1. Ti (P63/mmc), randomly placed interstitial C atoms, 12.0 per 100 lattice sites, atoms at rest, averaged over directions: PBEsol + Kubo-Greenwood (remark: not checked against measurements) residual electrical resistivity 135 uOhm cm, residual electrical resistivity normalized by defect concentration 11 μΩ cm per % of sites
2. VSi2 (P6222), randomly placed V vacancies, 3.2 per 100 lattice sites, or 10% of the V sites, atoms at rest, averaged over directions: LDA + Kubo-Greenwood on PBEsol geometries (remark: not checked against measurements; the host has few or slow carriers, so it may be off severalfold) residual electrical resistivity 196 uOhm cm, residual electrical resistivity normalized by defect concentration 62 μΩ cm per % of sites